| Crystal | Case | Method | Remark | ¹⁷O a_iso [MHz] | Principal value of A(¹⁷O) with the smallest magnitude [MHz] | ¹⁷O hyperfine principal value (intermediate in magnitude) [MHz] | Principal ¹⁷O hyperfine coupling constant of largest magnitude [MHz] |
|---|---|---|---|---|---|---|---|
| amorphous 1:4:1 indium-gallium-zinc oxide | O atom (neighbours Ga at 1.86 Å (which has 4 O), Zn at 1.90 Å (4 O), Ga at 1.98 Å (4 O); 2.57 Å from the defect) at an O vacancy (charge +1; the missing O was bonded to 2 Ga and 1 Zn; nearest metals Ga at 1.7 Å, Ga at 2.5 Å, Zn at 2.6 Å, Ga at 2.9 Å and Ga at 3.5 Å) | DFT-r2SCAN | not checked against measurements; a learned potential made the glass; it may ionize in a larger cell; this form is never the stable one in HSE06 | -120 | -113 | -113 | -134 |
| amorphous Ga-Zn mixed oxide with a molar Ga-to-Zn ratio of 5:1 | O atom (neighbours Ga at 1.88 Å (which has 3 O), Ga at 1.91 Å (4 O), Ga at 2.04 Å (4 O); 2.8 Å from the defect) at an O vacancy holding one H (charge 0; as H on metal; the missing O was bonded to 2 Ga and 1 Zn; nearest metals Ga at 1.8 Å, Zn at 2.0 Å, Ga at 2.2 Å, Ga at 2.6 Å and Ga at 2.8 Å) | LAK on r2SCAN geometries | not checked against measurements; a learned potential made the glass; it may ionize in a larger cell; this form is never the stable one in HSE06 | -129 | -116 | -116 | -155 |
| amorphous 1:1:2 indium-gallium-zinc oxide | O atom (neighbours Ga at 1.87 Å (which has 4 O), Zn at 1.94 Å (3 O), Zn at 2.11 Å (4 O), In at 2.26 Å (5 O); 2.51 Å from the defect) at an O vacancy with one H 2.1 Å away (charge 0; as H on metal; the missing O was bonded to 1 In, 1 Ga and 2 Zn; the metals nearest to the vacant site are Zn at 1.6 Å, Zn at 1.9 Å, In at 2.2 Å, Ga at 3.0 Å and Ga at 3.5 Å) | DFT-r2SCAN | not checked against measurements; a learned potential made the glass; it may ionize in a larger cell; this form is never the stable one in HSE06 | -27.4 | -22.3 | -22.3 | -37.5 |
| amorphous 3:2:1 indium-gallium-zinc oxide | O atom (neighbours Ga at 1.87 Å (which has 3 O), In at 2.14 Å (5 O), In at 2.28 Å (6 O), In at 2.49 Å (5 O); 2.58 Å from the defect) at an O vacancy with one H 3.4 Å away (charge 0; as H on metal; the missing O was bonded to 2 In and 2 Ga; the metals nearest to the vacant site are Ga at 1.9 Å, In at 2.0 Å, Zn at 2.2 Å, Ga at 2.9 Å and Zn at 3.7 Å) | LAK on r2SCAN geometries | not checked against measurements; a learned potential made the glass; this form is never the stable one in HSE06 | -76.0 | -53.0 | -53.0 | -122 |
| amorphous Ga-Zn mixed oxide with a molar Ga-to-Zn ratio of 2:1 | O atom (neighbours Ga at 1.90 Å (which has 4 O), Ga at 1.91 Å (5 O), Ga at 1.94 Å (3 O); 3.02 Å from the defect) at an O vacancy holding one H (charge 0; as H on metal; the missing O was bonded to 2 Ga and 2 Zn; nearest metals Zn at 1.9 Å, Ga at 2.0 Å, Zn at 2.4 Å, Ga at 2.4 Å and Zn at 3.4 Å) | DFT-r2SCAN | not checked against measurements; a learned potential made the glass; it may ionize in a larger cell; this form is never the stable one in HSE06 | -103 | -95.0 | -95.0 | -119 |
| amorphous In-Zn mixed oxide with a molar In-to-Zn ratio of 1:5 | O atom (neighbours Zn at 1.98 Å (which has 2 O), Zn at 2.04 Å (4 O), Zn at 2.16 Å (4 O), In at 2.22 Å (5 O), Zn at 2.28 Å (4 O); 3.1 Å from the defect) at an O vacancy holding one H (charge 0; as H on metal; the missing O was bonded to 1 In and 3 Zn; nearest metals Zn at 1.7 Å, Zn at 2.0 Å, Zn at 2.2 Å, In at 2.7 Å and Zn at 3.2 Å) | LAK on r2SCAN geometries | not checked against measurements; a learned potential made the glass | -53.5 | -43.0 | -43.1 | -74.5 |
| amorphous 4:2:3 indium-gallium-zinc oxide | O atom (neighbours Ga at 1.82 Å (which has 2 O), Zn at 1.97 Å (4 O), In at 2.10 Å (5 O); 2.95 Å from the defect) at an O vacancy holding one H (charge 0; as H on metal; the missing O was bonded to 1 In, 1 Ga and 1 Zn; nearest metals Ga at 2.1 Å, Zn at 2.2 Å, In at 2.5 Å, Zn at 3.0 Å and Zn at 3.5 Å) | LAK on r2SCAN geometries | not checked against measurements; a learned potential made the glass; it may ionize in a larger cell; this form is never the stable one in HSE06 | -61.6 | -47.7 | -48.1 | -89.2 |
| amorphous In-Ga mixed oxide with a molar In-to-Ga ratio of 1:1 | O atom (neighbours Ga at 1.83 Å (which has 4 O), Ga at 1.86 Å (3 O), Ga at 2.07 Å (5 O); 3.28 Å from the defect) at an O vacancy holding one H (charge 0; as H on metal; the missing O was bonded to 2 In and 1 Ga; nearest metals Ga at 2.0 Å, In at 2.0 Å, In at 2.1 Å, In at 3.7 Å and Ga at 3.7 Å) | DFT-r2SCAN | not checked against measurements; a learned potential made the glass; it may ionize in a larger cell; this form is never the stable one in HSE06 | -96.0 | -86.0 | -86.0 | -117 |
| amorphous Ga-Zn mixed oxide with a molar Ga-to-Zn ratio of 1:5 | O atom (neighbours Ga at 1.89 Å (which has 3 O), Zn at 2.01 Å (4 O), Zn at 2.03 Å (4 O), Zn at 2.03 Å (4 O); 3.18 Å from the defect) at an O vacancy holding one H (charge 0; as H on metal; the missing O was bonded to 2 Ga and 1 Zn; nearest metals Ga at 1.8 Å, Ga at 1.8 Å, Zn at 1.9 Å, Zn at 3.3 Å and Zn at 3.4 Å) | LAK on r2SCAN geometries | not checked against measurements; a learned potential made the glass; it may ionize in a larger cell; this form is never the stable one in HSE06 | -48.7 | -38.3 | -38.9 | -68.9 |
| amorphous 1:3:6 indium-gallium-zinc oxide | O atom (neighbours Zn at 1.90 Å (which has 3 O), Zn at 1.93 Å (3 O), Zn at 1.99 Å (4 O), Zn at 2.08 Å (4 O); H at 2.29 Å; 1.85 Å from the defect) at an O vacancy with one H 4.0 Å away (charge 0; as H on metal; the missing O was bonded to 1 Ga and 3 Zn; the metals nearest to the vacant site are Zn at 1.6 Å, Zn at 1.7 Å, Zn at 1.8 Å, Zn at 3.5 Å and Zn at 3.5 Å) | HSE06 on r2SCAN geometries | not checked against measurements; a learned potential made the glass; this form is never the stable one in HSE06 | -43.6 | -23.6 | -23.9 | -83.2 |
| amorphous 2:3:1 indium-gallium-zinc oxide | O atom (neighbours Zn at 1.87 Å (which has 3 O), In at 2.15 Å (5 O), In at 2.20 Å (6 O); 2.97 Å from the defect) at an O vacancy with one H 3.0 Å away (charge 0; as H on metal; the missing O was bonded to 2 Ga and 1 Zn; the metals nearest to the vacant site are Zn at 2.1 Å, In at 2.1 Å, In at 2.5 Å, Ga at 3.2 Å and Ga at 3.6 Å) | LAK on r2SCAN geometries | not checked against measurements; a learned potential made the glass; this form is never the stable one in HSE06 | -94.0 | -76.0 | -77.0 | -128 |
| amorphous InGaZnO4 of low density (4.75 g/cm³) | O atom (neighbours Zn at 1.92 Å (which has 4 O), In at 2.12 Å (4 O), In at 2.31 Å (4 O), In at 2.32 Å (6 O); 3.49 Å from the defect) at an O vacancy holding one H (charge 0; as H on metal; the missing O was bonded to 3 In; nearest metals In at 2.3 Å, In at 2.3 Å, In at 3.0 Å, Zn at 3.2 Å and Ga at 3.2 Å) | DFT-r2SCAN | not checked against measurements; a learned potential made the glass; this form is never the stable one in HSE06 | -108 | -92.0 | -92.0 | -141 |
| amorphous 4:1:1 indium-gallium-zinc oxide | O atom (neighbours Zn at 1.83 Å (which has 3 O), In at 2.19 Å (6 O), In at 2.25 Å (5 O); 2.84 Å from the defect) at an O vacancy (charge +1; the missing O was bonded to 2 In, 1 Ga and 1 Zn; nearest metals Zn at 1.9 Å, Ga at 2.0 Å, In at 2.5 Å, In at 2.7 Å and Ga at 3.2 Å) | LAK on r2SCAN geometries | not checked against measurements; a learned potential made the glass; the structure isn't a minimum in HSE06; this form is never the stable one in HSE06 | -24.3 | -13.0 | -13.9 | -46.0 |
| amorphous 3:1:1 indium-gallium-zinc oxide | O atom (neighbours Ga at 1.86 Å (which has 4 O), Ga at 1.91 Å (3 O), In at 2.07 Å (5 O); 2.64 Å from the defect) at an O vacancy with one H 2.4 Å away (charge 0; as H on metal; the missing O was bonded to 3 In and 1 Ga; the metals nearest to the vacant site are Ga at 1.6 Å, In at 2.3 Å, In at 2.5 Å, In at 3.6 Å and Ga at 3.8 Å) | LAK on r2SCAN geometries | not checked against measurements; a learned potential made the glass; it may ionize in a larger cell; this form is never the stable one in HSE06 | -132 | -122 | -122 | -151 |
| amorphous Ga-Zn mixed oxide with a molar Ga-to-Zn ratio of 1:2 | O atom (neighbours Zn at 1.93 Å (which has 4 O), Zn at 1.98 Å (4 O), Zn at 2.00 Å (4 O), Zn at 2.02 Å (4 O); 3.18 Å from the defect) at an O vacancy (charge +1; the missing O was bonded to 1 Ga and 2 Zn; nearest metals Ga at 1.6 Å, Zn at 1.9 Å, Zn at 2.1 Å, Ga at 2.9 Å and Zn at 3.4 Å) | HSE06 on r2SCAN geometries | not checked against measurements; a learned potential made the glass; this form is never the stable one in HSE06 | -27.8 | -19.3 | -19.5 | -44.8 |
| amorphous In-Ga mixed oxide with a molar In-to-Ga ratio of 1:2 | O atom (neighbours Ga at 1.87 Å (which has 4 O), Ga at 1.92 Å (4 O), In at 2.13 Å (4 O); 4.08 Å from the defect) at an O vacancy holding one H (charge 0; as H on metal; the missing O was bonded to 4 In; nearest metals In at 2.0 Å, In at 2.3 Å, In at 2.4 Å, Ga at 3.4 Å and Ga at 3.6 Å) | HSE06 on r2SCAN geometries | not checked against measurements; a learned potential made the glass; it may ionize in a larger cell; this form is never the stable one in HSE06 | -167 | -161 | -162 | -179 |